LDA predicts that a free-standing 2D crystal of ScTeCl has an electron effective mass m* of 0.88 mₑ. LDA predicts that InCsO2 [P63/mmc] (at 4 gigapascals) has an electron effective mass m* of 0.30 mₑ. GFN1-xTB (tight binding) predicts that SnSi4C5 [R3m] has an electron effective mass m* of 0.66 mₑ. PBE predicts that HfZr3O8 [Amm2] has an electron effective mass m* of 0.80 mₑ. rSCAN gives HgCd4S2Te3 [Cm] an electron effective mass m* of 0.07 mₑ. WC predicts that TiHfPb2O6 [P4/mmm] has an electron effective mass m* of 0.73 mₑ. AM05 predicts that a free-standing 2D crystal of PdPtSe2S2 (isotropic in-plane strain of +1.6%) has an electron effective mass m* of 0.60 mₑ. PBEsol gives rhombohedral LaAlO3 [R-3c] (+3% biaxial strain in the (11-20) plane) an electron effective mass m* of 0.57 mₑ. r2SCAN predicts that Al3P2As [Imm2] (remark: doubtful) has an electron effective mass m* of 0.32 mₑ. PBEsol gives Cd4GeSiO8 [P3m1] an electron effective mass m* of 0.25 mₑ. LDA gives Sn3CdO4 [C2/m] an electron effective mass m* of 0.51 mₑ. r2SCAN gives cubic potassium antimonide (at 1 gigapascals) an electron effective mass m* of 0.18 mₑ. PBE gives Al2Mg3N4 [C2/c] (under uniaxial strain of -1.2% in the [100] direction) an electron effective mass m* of 0.26 mₑ. rev-vdW-DF2 gives GeSi3O8 [Cmmm] (+0.8% biaxial strain in the (001) plane) an electron effective mass m* of 0.41 mₑ. LDA gives Mg6S5Se [P3m1] ((10-10) biaxial strain, ε∥ = +2%, ε⊥ = 0) an electron effective mass m* of 0.22 mₑ. PBEsol gives AuBiTe2O8 [P2] (remark: doubtful: the cell's symmetry or starting geometry may have kept it from a lower structure) an electron effective mass m* of 0.69 mₑ. rev-vdW-DF2 predicts that germanium difluoride (GeF2) [Pnma] (under uniaxial strain of +3% in the [010] direction) has an electron effective mass m* of 1.04 mₑ. LDA gives Zr2HfPb3O9 [Cmmm] (remark: doubtful) an electron effective mass m* of 0.29 mₑ. PBE+D3(BJ) gives Bi2Zn3S2Cl8 [C2/m] (remark: doubtful) an electron effective mass m* of 0.70 mₑ. r2SCAN gives GaCuSiO4 [Cc] ((001) biaxial strain, ε∥ = +1%, ε⊥ = 0) an electron effective mass m* of 1.08 mₑ. LDA gives Zr2AlKO6 [Amm2] an electron effective mass m* of 0.61 mₑ. PBE gives SnGeSeTe [R3m] ((11-20) biaxial strain, ε∥ = +1%, ε⊥ = 0) (remark: doubtful) an electron effective mass m* of 0.35 mₑ. SCAN predicts that PZT 50/50 (Pb2ZrTiO6) [I4mm] (remark: doubtful) has an electron effective mass m* of 0.91 mₑ. PBEsol gives CaCu2SiTe4 [I-42m] an electron effective mass m* of 0.52 mₑ. PBEsol gives InGaAl2O6 [Cm] (+4.5% biaxial strain in the (100) plane, other dimensions held) an electron effective mass m* of 0.26 mₑ. PBEsol predicts that Au2NaKRb4O2 [P4/mmm] has an electron effective mass m* of 0.33 mₑ. PBE gives Al3Sc2BN6 [P3m1] an electron effective mass m* of 0.69 mₑ. PBEsol predicts that calcite-type zinc carbonate (biaxially strained by +3% in the (10-10) plane) has an electron effective mass m* of 0.67 mₑ. PBE+rVV10L predicts that PbS2O5 [P21/c] (remark: doubtful) has an electron effective mass m* of 1.74 mₑ. PBEsol predicts that SnPbK2F6 [P4/mmm] (remark: doubtful) has an electron effective mass m* of 0.73 mₑ. r2SCAN+D3(BJ) gives InBaO2I [Cmcm] an electron effective mass m* of 0.40 mₑ. PBE predicts that Al2In3As3P2 [R3m] has an electron effective mass m* of 0.04 mₑ.